gaseous Cr(CO)4(PH3)⁺, quartet, cation of: tetracarbonyl(phosphine)chromium / ωB97X-D3(BJ) (remark: a ground state's spin is unsure) / distance from the chromium centre to a ligand carbon atom: 2.024 angstrom / interatomic distance d(Cr-P): 2.516 angstrom / smallest C–Cr–C bond angle: 89 degrees / largest C–Cr–C bond angle: 163 degrees / θ_min(C–Cr–P): 98 degrees / largest ∠C–Cr–P: 99 degrees